Fe3Ge [Pm-3m]
functional: r²SCAN
shortest Fe–Fe distance: 2.59 Å
distance between the nearest iron and germanium atoms: 2.59 Å

Zr3Ba4O10 [I4/mmm], Zr interstitial
functional: r2SCAN with HSE06 band edges
no-phonon line energy for hole trapping by the defect in charge state +3: 4.14 eV
relaxation energy for hole capture in charge state +3: 1.24 eV
average phonon energy ⟨ħω⟩ for hole trapping at a defect of charge +3: 58 meV
S (Huang–Rhys, lower bound) for h⁺ capture at q = +3: 21.5
ΔEb (classical, nonradiative hole capture, q = +3): 1.70 eV
Eem (radiative h⁺ capture, initial charge +3): 2.90 eV